Relaxed structures from a DFT study of the P vacancy at the P core of the Lomer edge dislocation in InP (F-43m)

They can include metastable forms and reference structures, such as a clean host or a free molecule. Learned potentials proposed many of the starting structures, and made any amorphous part.

The defect in the dipole's cell (In280P279, charge +1), relaxed in r2SCAN:
559
Lattice="20.6708 -20.9767 -2.0937 20.6722 20.9767 2.0832 0 0 16.707" pbc="T T T"
In 20.493 -18.753 -0.005
P 22.724 -17.277 -0.006
P 18.433 -17.213 -0.005
In 21.254 -12.783 -0.006
In 25.384 -12.814 -0.007
In 17.192 -12.589 -0.004
In 13.148 -12.391 -0.004
P 27.543 -11.36 -0.007
P 23.335 -11.269 -0.006
P 19.287 -11.192 -0.005
P 11.019 -11.086 -0.003
P 15.232 -11.048 -0.004
In 8.945 -6.907 -0.002
In 13.091 -6.898 -0.004
In 17.19 -6.813 -0.004
In 21.205 -6.729 -0.005
In 25.359 -6.736 -0.006
In 29.581 -6.662 -0.007
In 33.8 -6.665 -0.01
P 11.016 -5.527 -0.003
P 6.926 -5.427 -0.002
P 15.111 -5.422 -0.003
P 19.131 -5.218 -0.005
P 23.244 -5.22 -0.005
P 27.42 -5.177 -0.006
P 35.966 -5.186 -0.008
P 31.692 -5.071 -0.007
In 9.647 -1.217 -0.002
In 12.387 -1.218 -0.003
In 1.546 -0.756 0.007
In 5.709 -0.84 0.001
In 16.324 -0.838 -0.004
In 20.49 -0.759 -0.004
In 24.71 -0.728 -0.004
In 34.404 -0.659 -0.025
In 38.679 -0.723 0.012
In 29.007 -0.634 -0.001
P 20.194 -20.206 2.092
In 18.981 -15.782 2.068
In 23.093 -15.8 2.07
P 21.075 -14.267 2.076
P 25.251 -14.326 2.078
P 17.148 -14.051 2.075
In 23.361 -9.762 2.081
In 27.544 -9.807 2.08
In 11.019 -9.674 2.084
In 15.218 -9.656 2.099
In 19.299 -9.737 2.083
P 8.917 -8.316 2.086
P 13.116 -8.306 2.087
P 25.45 -8.26 2.081
P 17.277 -8.236 2.087
P 21.318 -8.212 2.082
P 29.618 -8.217 2.08
In 11.016 -4.118 2.086
In 7.057 -4.009 2.087
In 14.979 -4.003 2.087
In 18.902 -3.752 2.084
In 23.024 -3.731 2.082
In 27.273 -3.66 2.081
In 36.107 -3.673 2.079
In 31.7 -3.519 2.08
P 9.066 -2.57 2.085
P 12.967 -2.571 2.086
P 5.244 -2.276 2.087
P 16.791 -2.273 2.084
P 20.89 -2.215 2.083
P 25.06 -2.204 2.082
P 38.323 -2.215 2.078
P 29.381 -2.115 2.081
P 34.017 -2.116 2.079
In 8.466 2.01 2.086
In 13.542 2.009 2.085
In 4.12 2.187 2.088
In 17.854 2.184 2.083
In 22.061 2.218 2.082
In 26.197 2.266 2.082
In 36.794 2.392 2.079
In 30.093 2.791 2.08
In 33.903 2.837 2.081
P 11.006 3.202 2.085
P 6.398 3.602 2.087
P 15.596 3.607 2.084
P 19.888 3.712 2.083
P 24.053 3.762 2.082
P 27.943 4.066 2.081
P 31.971 4.427 2.08
In 8.936 7.999 2.086
In 13.099 8 2.085
In 17.324 8.165 2.084
In 21.461 8.197 2.083
In 25.514 8.329 2.081
In 29.587 8.528 2.081
P 11.016 9.594 2.085
P 15.162 9.618 2.084
P 19.374 9.706 2.084
P 23.439 9.773 2.082
P 27.491 9.878 2.081
In 25.523 14.148 2.082
In 17.355 14.231 2.085
In 21.51 14.235 2.083
P 19.471 15.749 2.084
P 23.583 15.751 2.083
In 38.678 -0.724 4.145
P 32.884 1.41 4.123
P 33.764 7.156 4.148
In 20.702 -18.767 4.179
P 22.849 -17.262 4.171
P 18.721 -17.214 4.174
In 21.256 -12.786 4.167
In 25.386 -12.814 4.166
In 17.217 -12.612 4.201
In 13.127 -12.425 4.192
P 27.545 -11.36 4.167
P 23.337 -11.271 4.166
P 19.293 -11.19 4.17
P 11.017 -11.09 4.168
P 15.23 -11.087 4.172
In 8.946 -6.909 4.175
In 13.089 -6.899 4.178
In 17.192 -6.814 4.177
In 21.205 -6.731 4.171
In 25.36 -6.737 4.168
In 29.582 -6.662 4.168
In 33.8 -6.665 4.169
P 11.015 -5.527 4.175
P 6.927 -5.429 4.174
P 15.11 -5.425 4.174
P 19.131 -5.218 4.172
P 23.243 -5.221 4.17
P 27.42 -5.177 4.168
P 35.966 -5.186 4.167
P 31.692 -5.071 4.168
In 9.647 -1.217 4.173
In 12.387 -1.218 4.175
In 1.546 -0.757 4.169
In 5.709 -0.84 4.173
In 16.324 -0.838 4.172
In 20.49 -0.759 4.17
In 24.71 -0.728 4.168
In 34.403 -0.66 4.185
In 29.006 -0.634 4.163
P 7.921 0.618 4.177
P 14.109 0.618 4.173
P 3.729 0.737 4.18
P 18.301 0.739 4.172
P 22.506 0.769 4.172
P 26.735 0.83 4.172
P 36.653 0.828 4.165
P 30.654 1.382 4.159
In 11.015 4.797 4.171
In 6.632 5.095 4.17
In 15.395 5.099 4.171
In 19.605 5.188 4.169
In 23.73 5.227 4.167
In 27.707 5.497 4.163
In 31.687 5.78 4.153
P 8.904 6.431 4.172
P 13.122 6.434 4.173
P 17.443 6.657 4.171
P 21.621 6.72 4.17
P 25.615 6.891 4.167
P 29.609 7.12 4.158
In 11.019 11.157 4.173
In 15.166 11.168 4.172
In 19.354 11.209 4.171
In 23.42 11.221 4.17
In 27.497 11.285 4.17
P 17.263 12.711 4.172
P 25.444 12.724 4.17
P 13.091 12.758 4.173
P 21.4 12.755 4.171
In 19.689 17.234 4.172
In 23.808 17.216 4.171
P 21.819 18.758 4.171
In 35.704 5.691 4.465
P 38.321 -2.199 6.241
In 29.938 2.754 6.242
P 20.221 -20.213 6.262
In 23.124 -15.789 6.259
In 19.009 -15.746 6.263
P 21.109 -14.252 6.261
P 25.275 -14.317 6.258
P 17.123 -14.079 6.263
In 23.362 -9.763 6.255
In 27.545 -9.807 6.255
In 11.021 -9.684 6.264
In 15.216 -9.678 6.266
In 19.3 -9.741 6.265
P 8.92 -8.323 6.26
P 13.118 -8.316 6.261
P 25.45 -8.261 6.256
P 17.273 -8.247 6.26
P 21.318 -8.214 6.258
P 29.618 -8.217 6.256
In 11.015 -4.119 6.263
In 7.057 -4.009 6.262
In 14.978 -4.005 6.262
In 18.901 -3.753 6.261
In 23.022 -3.733 6.257
In 27.268 -3.661 6.254
In 36.119 -3.676 6.255
In 31.684 -3.526 6.259
P 9.065 -2.57 6.261
P 12.967 -2.572 6.262
P 5.245 -2.275 6.262
P 16.79 -2.273 6.26
P 20.889 -2.215 6.259
P 25.056 -2.203 6.257
P 29.373 -2.112 6.253
P 34.011 -2.135 6.26
In 8.499 2.008 6.263
In 13.541 2.009 6.261
In 4.204 2.179 6.267
In 17.84 2.183 6.26
In 22.025 2.214 6.259
In 26.119 2.249 6.259
In 37.314 2.207 6.251
In 33.462 2.719 6.251
P 11.018 3.204 6.261
P 6.448 3.608 6.263
P 15.59 3.609 6.261
P 19.866 3.715 6.26
P 24.003 3.765 6.259
P 35.586 4.023 6.298
P 27.831 4.068 6.254
P 31.72 4.468 6.262
In 8.937 7.999 6.26
In 13.099 8 6.26
In 17.324 8.165 6.259
In 21.461 8.197 6.258
In 25.514 8.326 6.256
In 29.591 8.515 6.251
P 11.017 9.594 6.261
P 15.162 9.618 6.26
P 19.374 9.706 6.259
P 23.44 9.771 6.257
P 27.495 9.871 6.252
In 25.523 14.148 6.258
In 17.355 14.231 6.26
In 21.51 14.234 6.26
P 19.471 15.748 6.26
P 23.583 15.75 6.258
In 20.706 -18.77 8.348
P 22.856 -17.263 8.347
P 18.729 -17.213 8.348
In 21.266 -12.772 8.348
In 25.395 -12.809 8.347
In 17.212 -12.633 8.349
P 27.551 -11.355 8.346
P 23.347 -11.263 8.347
P 19.287 -11.197 8.349
P 15.232 -11.093 8.349
In 13.089 -6.906 8.349
In 17.189 -6.82 8.349
In 21.204 -6.732 8.347
In 25.358 -6.739 8.345
In 29.578 -6.665 8.346
In 33.801 -6.667 8.345
P 11.016 -5.531 8.35
P 6.929 -5.432 8.349
P 15.11 -5.428 8.349
P 19.129 -5.222 8.347
P 23.242 -5.222 8.346
P 27.417 -5.178 8.343
P 35.968 -5.187 8.343
P 31.69 -5.075 8.346
In 9.649 -1.219 8.35
In 16.321 -0.84 8.349
In 20.481 -0.761 8.348
In 24.691 -0.735 8.347
In 28.968 -0.652 8.346
In 34.412 -0.67 8.344
In 38.696 -0.749 8.341
P 14.108 0.618 8.349
P 18.295 0.739 8.348
P 22.493 0.769 8.348
P 26.707 0.827 8.348
P 36.68 0.82 8.346
P 30.577 1.376 8.343
P 32.81 1.361 8.35
In 11.021 4.798 8.35
In 15.394 5.1 8.349
In 19.598 5.19 8.348
In 23.719 5.231 8.347
In 27.7 5.502 8.343
In 31.691 5.824 8.349
P 13.124 6.436 8.35
P 17.44 6.659 8.349
P 21.612 6.724 8.348
P 25.605 6.894 8.346
P 29.592 7.135 8.346
P 33.799 7.135 8.345
In 11.019 11.157 8.35
In 15.168 11.168 8.349
In 19.354 11.209 8.348
In 23.421 11.219 8.346
In 27.498 11.279 8.342
P 17.264 12.711 8.348
P 25.446 12.721 8.344
P 13.092 12.757 8.35
P 21.402 12.754 8.347
In 19.686 17.243 8.342
In 23.808 17.217 8.345
P 21.82 18.763 8.341
In 13.132 -12.438 8.35
P 11.021 -11.094 8.351
In 8.947 -6.914 8.35
In 12.388 -1.219 8.351
In 1.563 -0.77 8.352
In 5.72 -0.846 8.351
P 7.928 0.619 8.352
P 3.745 0.735 8.354
In 6.65 5.098 8.351
In 35.696 5.517 8.377
P 8.916 6.436 8.351
P 20.221 -20.213 10.434
In 23.124 -15.789 10.435
In 19.009 -15.746 10.434
P 21.109 -14.252 10.435
P 25.275 -14.317 10.435
P 17.123 -14.079 10.435
In 23.362 -9.762 10.438
In 27.544 -9.808 10.437
In 11.02 -9.683 10.436
In 15.216 -9.677 10.432
In 19.3 -9.74 10.432
P 8.919 -8.321 10.441
P 13.118 -8.315 10.438
P 25.45 -8.259 10.437
P 17.272 -8.246 10.438
P 21.318 -8.213 10.437
P 29.617 -8.218 10.435
In 11.017 -4.119 10.437
In 7.06 -4.013 10.438
In 14.979 -4.006 10.437
In 18.9 -3.755 10.435
In 23.019 -3.736 10.435
In 27.262 -3.668 10.434
In 36.122 -3.68 10.433
In 31.686 -3.526 10.434
P 9.066 -2.571 10.438
P 12.968 -2.573 10.438
P 5.249 -2.278 10.44
P 16.79 -2.274 10.437
P 20.886 -2.216 10.436
P 25.052 -2.206 10.435
P 38.334 -2.215 10.432
P 29.366 -2.12 10.434
P 34.02 -2.132 10.433
In 8.504 2.007 10.44
In 13.54 2.008 10.438
In 4.211 2.178 10.441
In 17.836 2.183 10.436
In 22.017 2.214 10.436
In 26.107 2.249 10.435
In 37.299 2.234 10.432
In 33.466 2.744 10.434
In 29.917 2.756 10.434
P 11.02 3.204 10.439
P 6.454 3.608 10.44
P 15.588 3.609 10.438
P 19.861 3.716 10.437
P 23.993 3.766 10.436
P 35.582 4.049 10.433
P 27.814 4.071 10.434
P 31.701 4.467 10.434
In 8.942 8.001 10.439
In 13.101 8.001 10.439
In 17.323 8.167 10.438
In 21.458 8.199 10.436
In 25.51 8.328 10.435
In 29.582 8.532 10.434
P 11.02 9.597 10.439
P 15.162 9.619 10.438
P 19.372 9.709 10.438
P 23.436 9.774 10.436
P 27.484 9.88 10.435
In 25.525 14.144 10.433
In 17.358 14.231 10.437
In 21.511 14.236 10.434
P 23.586 15.75 10.433
P 19.472 15.753 10.432
In 20.702 -18.768 12.517
P 22.849 -17.262 12.524
P 18.721 -17.214 12.522
In 21.256 -12.786 12.529
In 25.386 -12.814 12.528
In 17.217 -12.611 12.497
In 13.127 -12.424 12.508
P 27.544 -11.359 12.526
P 23.337 -11.27 12.528
P 19.294 -11.189 12.527
P 11.017 -11.089 12.533
P 15.23 -11.086 12.527
In 8.946 -6.908 12.527
In 13.088 -6.899 12.522
In 17.191 -6.814 12.521
In 21.204 -6.731 12.525
In 25.358 -6.737 12.525
In 29.579 -6.664 12.523
In 33.801 -6.666 12.522
P 11.015 -5.526 12.526
P 6.927 -5.428 12.529
P 15.11 -5.425 12.526
P 19.131 -5.217 12.525
P 23.242 -5.221 12.526
P 27.418 -5.177 12.526
P 35.968 -5.187 12.523
P 31.69 -5.074 12.522
In 9.649 -1.221 12.527
In 12.388 -1.22 12.527
In 1.563 -0.77 12.53
In 5.72 -0.846 12.529
In 16.321 -0.84 12.525
In 20.48 -0.762 12.525
In 24.691 -0.735 12.524
In 28.969 -0.652 12.523
In 34.412 -0.67 12.522
In 38.696 -0.749 12.523
P 7.929 0.618 12.528
P 14.108 0.618 12.526
P 3.745 0.735 12.528
P 18.295 0.738 12.525
P 22.492 0.769 12.524
P 26.707 0.827 12.522
P 36.68 0.82 12.518
P 30.578 1.376 12.525
P 32.81 1.361 12.518
In 11.021 4.798 12.528
In 6.65 5.098 12.529
In 15.394 5.1 12.527
In 19.598 5.189 12.526
In 23.719 5.231 12.525
In 27.7 5.502 12.526
In 35.696 5.517 12.489
In 31.691 5.824 12.519
P 8.916 6.436 12.528
P 13.124 6.436 12.527
P 17.44 6.659 12.526
P 21.612 6.724 12.525
P 25.605 6.894 12.525
P 29.592 7.135 12.522
P 33.799 7.135 12.521
In 11.019 11.157 12.528
In 15.168 11.168 12.527
In 19.355 11.211 12.526
In 23.42 11.223 12.525
In 27.497 11.281 12.528
P 17.265 12.713 12.527
P 25.445 12.724 12.525
P 13.092 12.758 12.527
P 21.4 12.759 12.525
In 19.698 17.23 12.525
In 23.815 17.211 12.523
P 21.828 18.754 12.524
P 20.194 -20.206 14.605
In 18.981 -15.782 14.629
In 23.093 -15.8 14.624
P 21.075 -14.267 14.62
P 25.251 -14.326 14.615
P 17.149 -14.05 14.623
In 23.361 -9.762 14.614
In 27.544 -9.807 14.613
In 11.019 -9.673 14.617
In 15.218 -9.656 14.6
In 19.299 -9.737 14.615
P 8.918 -8.316 14.617
P 13.116 -8.306 14.613
P 25.45 -8.26 14.613
P 17.277 -8.236 14.612
P 21.318 -8.212 14.614
P 29.618 -8.217 14.612
In 11.016 -4.118 14.616
In 7.057 -4.008 14.617
In 14.979 -4.004 14.614
In 18.901 -3.753 14.614
In 23.022 -3.732 14.614
In 27.268 -3.66 14.615
In 36.119 -3.675 14.611
In 31.684 -3.525 14.609
P 9.066 -2.569 14.617
P 12.967 -2.571 14.616
P 5.244 -2.274 14.619
P 16.79 -2.272 14.614
P 20.888 -2.215 14.614
P 25.056 -2.202 14.614
P 38.321 -2.198 14.623
P 29.373 -2.111 14.616
P 34.012 -2.134 14.606
In 8.5 2.008 14.616
In 13.541 2.008 14.615
In 4.204 2.179 14.615
In 17.84 2.183 14.613
In 22.025 2.214 14.613
In 26.12 2.249 14.612
In 37.314 2.207 14.613
In 33.462 2.719 14.617
In 29.938 2.753 14.627
P 11.018 3.204 14.616
P 6.449 3.607 14.617
P 15.59 3.608 14.615
P 19.866 3.715 14.614
P 24.003 3.764 14.613
P 35.586 4.023 14.568
P 27.831 4.068 14.615
P 31.72 4.468 14.605
In 8.937 7.999 14.619
In 13.1 8 14.617
In 17.324 8.166 14.615
In 21.461 8.198 14.615
In 25.514 8.327 14.614
In 29.591 8.516 14.617
P 11.017 9.594 14.617
P 15.163 9.618 14.615
P 19.374 9.707 14.615
P 23.44 9.773 14.613
P 27.495 9.872 14.617
In 25.523 14.149 14.613
In 17.358 14.231 14.616
In 21.51 14.237 14.616
P 19.471 15.754 14.619
P 23.583 15.753 14.616
In 35.705 5.693 16.399
P 7.921 0.618 16.703
P 14.109 0.618 16.703
P 3.729 0.737 16.703
P 18.301 0.738 16.701
P 22.506 0.769 16.7
P 26.735 0.829 16.698
P 36.653 0.829 16.7
P 30.654 1.382 16.709
P 32.884 1.411 16.745
In 11.015 4.797 16.707
In 6.632 5.094 16.71
In 15.395 5.099 16.704
In 19.605 5.188 16.704
In 23.73 5.227 16.704
In 27.707 5.497 16.706
In 31.687 5.78 16.714
P 8.904 6.431 16.707
P 13.122 6.433 16.704
P 17.443 6.657 16.703
P 21.621 6.72 16.703
P 25.615 6.892 16.703
P 29.609 7.12 16.71
P 33.764 7.156 16.718
In 11.019 11.157 16.705
In 15.167 11.168 16.704
In 19.354 11.21 16.703
In 23.42 11.221 16.701
In 27.497 11.285 16.7
P 17.263 12.712 16.704
P 25.444 12.724 16.701
P 13.091 12.757 16.704
P 21.401 12.755 16.702
In 19.686 17.243 16.708
In 23.807 17.219 16.705
P 21.82 18.764 16.708
